Task: estimate the DFT-r2SCAN result for Ruddlesden–Popper Sr3Ru2O7 in Ccce.
Answer: elongation of the Wulff polyhedron 1.01, degree of flatness of the equilibrium particle shape 1.442, proportion of the equilibrium particle surface occupied by the dominant facet type 42 %, ⟨γ⟩_Wulff 0.98 J m-2, energy of formation for a particle 5 nanometres in size -2.123 eV per atom and ECS sphericity 0.88

Q: What does DFT-r2SCAN give for BaEuF5 in C2/c?
A: The elongation of the Wulff polyhedron is 1.11, the degree of flatness of the equilibrium particle shape is 1.15, the proportion of the equilibrium particle surface occupied by the dominant facet type is 23 %, the ⟨γ⟩_Wulff is 0.537 J m-2, the energy of formation for a particle 5 nanometres in size is -4.034 eV per atom and the ECS sphericity is 0.92.